Simulation summary

Task: estimate the r2SCAN+rVV10 result for a substrate-free ZrO₂ film with a thickness of 4 cation layers, cut parallel to the (111) plane of the polar Pca21 crystal (polar axis along c, 1×2 supercell, 1 O²⁻ transferred from the negative to the positive surface per 92 Å²) (remark: not checked against measurements; the k-mesh can miss a band edge).
Answer: electron affinity (from the bulk band edge, polarization's positive face) 2.98 eV and electron affinity (from the bulk band edge, polarization's negative face) 2.75 eV